Computed values

According to r²SCAN+rVV10, Li3InBr6 in C2/c has an n-type DOS effective mass of 0.91 mₑ, an electron effective density of states (Nc) at room temperature of 2.2e+19 per cm³, an E_CB2 − E_CB1 of 0.21 eV, a hole effective mass of 2.0 mₑ, a m*_DOS,h of 3.7 mₑ and a NV (300 K) of 1.8e+20 per cm³.
According to r²SCAN+rVV10, ordered Sr0.75Ca0.25Br2 in R-3m has an n-type DOS effective mass of 0.48 mₑ, an electron effective density of states (Nc) at room temperature of 8.4e+18 per cm³, an E_CB2 − E_CB1 of 0.20 eV, a hole effective mass of 1.2 mₑ, a m*_DOS,h of 1.2 mₑ and a NV (300 K) of 3.4e+19 per cm³.
At the r²SCAN+rVV10 level, La3BiTe6 in Cmc21 shows an n-type DOS effective mass of 0.60 mₑ, an electron effective density of states (Nc) at room temperature of 1.2e+19 per cm³, an E_CB2 − E_CB1 of 0.61 eV, a hole effective mass of 0.58 mₑ, a m*_DOS,h of 1.5 mₑ and a NV (300 K) of 4.6e+19 per cm³.
According to r²SCAN+U+rVV10, Li2MnI4 in I-42m has an n-type DOS effective mass of 24 mₑ, an electron effective density of states (Nc) at room temperature of 2.9e+21 per cm³, an energy separation to the next conduction band of the same spin of 0.00 eV, a hole effective mass of 1.9 mₑ, a m*_DOS,h of 1.7 mₑ and a NV (300 K) of 5.7e+19 per cm³.
According to r2SCAN meta-GGA, CsNaTiO3 in Cmcm has an n-type DOS effective mass of 2.2 mₑ, an electron effective density of states (Nc) at room temperature of 8.4e+19 per cm³, an E_CB2 − E_CB1 of 0.65 eV, a hole effective mass of 2.2 mₑ, a m*_DOS,h of 6.3 mₑ and a NV (300 K) of 4e+20 per cm³.
According to r²SCAN+rVV10, Tl2HfCl6 in Fm-3m has an n-type DOS effective mass of 5.3 mₑ, an electron effective density of states (Nc) at room temperature of 3e+20 per cm³, an E_CB2 − E_CB1 of 0.00 eV, a hole effective mass of 1.5 mₑ, a m*_DOS,h of 5.6 mₑ and a NV (300 K) of 3.3e+20 per cm³.
According to r²SCAN+U, Mn2P3O10 in P-1 has an n-type DOS effective mass of 6.0 mₑ, an electron effective density of states (Nc) at room temperature of 3.7e+20 per cm³, an energy separation to the next conduction band of the same spin of 0.06 eV, an energy distance to the bottom of the conduction band of opposite spin of 2.29 eV, a hole effective mass of 7.0 mₑ and a m*_DOS,h of 5.1 mₑ.
According to r²SCAN+U, Li2PbUCl8 in P-1 has an n-type DOS effective mass of 11 mₑ, an electron effective density of states (Nc) at room temperature of 9.7e+20 per cm³, an energy separation to the next conduction band of the same spin of 0.37 eV, an energy distance to the bottom of the conduction band of opposite spin of 1.00 eV, a hole effective mass of 8.0 mₑ and a m*_DOS,h of 4.5 mₑ.
According to r2SCAN meta-GGA, Li3InRh2O6 in C2/m has an n-type DOS effective mass of 2.5 mₑ, an electron effective density of states (Nc) at room temperature of 9.6e+19 per cm³, an E_CB2 − E_CB1 of 0.35 eV, a hole effective mass of 6.1 mₑ, a m*_DOS,h of 17 mₑ and a NV (300 K) of 1.8e+21 per cm³.
According to r2SCAN meta-GGA, KTl2F7 in Cmmm has an n-type DOS effective mass of 0.45 mₑ, an electron effective density of states (Nc) at room temperature of 7.5e+18 per cm³, an E_CB2 − E_CB1 of 2.53 eV, a hole effective mass of 7.3 mₑ, a m*_DOS,h of 20 mₑ and a NV (300 K) of 2.3e+21 per cm³.
At the r²SCAN+rVV10 level, K2BaThSe4 in P2/m shows an n-type DOS effective mass of 0.92 mₑ, an electron effective density of states (Nc) at room temperature of 2.2e+19 per cm³, an E_CB2 − E_CB1 of 0.76 eV, a hole effective mass of 1.2 mₑ, a m*_DOS,h of 2.0 mₑ and a NV (300 K) of 7.3e+19 per cm³.
At the r2SCAN meta-GGA level, SrZnUO5 in C2/c shows an n-type DOS effective mass of 38 mₑ, an electron effective density of states (Nc) at room temperature of 6e+21 per cm³, an E_CB2 − E_CB1 of 0.00 eV, a hole effective mass of 1.5 mₑ, a m*_DOS,h of 2.1 mₑ and a NV (300 K) of 7.4e+19 per cm³.
According to r²SCAN+U, MgMnInO4 in P4122 has an n-type DOS effective mass of 2.2 mₑ, an electron effective density of states (Nc) at room temperature of 8.1e+19 per cm³, an energy separation to the next conduction band of the same spin of 0.00 eV, a hole effective mass of 11 mₑ, a m*_DOS,h of 16 mₑ and a NV (300 K) of 1.6e+21 per cm³.
According to r²SCAN+U, TlNiSO4 in P21/m has an n-type DOS effective mass of 1.2 mₑ, an electron effective density of states (Nc) at room temperature of 3.3e+19 per cm³, an energy separation to the next conduction band of the same spin of 0.39 eV, a hole effective mass of 0.82 mₑ, a m*_DOS,h of 4.7 mₑ and a NV (300 K) of 2.5e+20 per cm³.
At the r2SCAN meta-GGA level, Sr3Y(BO3)3 in R-3 shows an n-type DOS effective mass of 0.57 mₑ, an electron effective density of states (Nc) at room temperature of 1.1e+19 per cm³, an E_CB2 − E_CB1 of 0.47 eV, a hole effective mass of 8.9 mₑ, a m*_DOS,h of 16 mₑ and a NV (300 K) of 1.6e+21 per cm³.
According to r²SCAN+rVV10, ZnIn2Se4 in P-42m has an n-type DOS effective mass of 0.15 mₑ, an electron effective density of states (Nc) at room temperature of 1.5e+18 per cm³, an E_CB2 − E_CB1 of 1.01 eV, a hole effective mass of 0.76 mₑ, a m*_DOS,h of 1.7 mₑ and a NV (300 K) of 5.6e+19 per cm³.